DFT results

Within r²SCAN+rVV10, a (001)-oriented anatase TiO2/GeO2 superlattice (sublayers of 2 and 1 cation planes, respectively, stress-free C2/c structure) (remark: not checked against measurements) is found to have an average length of the bonds to titanium of 1.941 angstrom, a minimum Ti bond distance d_min of 1.915 angstrom, a Ti-site ECoN of 5.9, a maximum Ti displacement from the ideal position of 0.05 angstrom, an average length of the bonds to germanium of 1.894 angstrom and a minimum Ge bond distance d_min of 1.885 angstrom.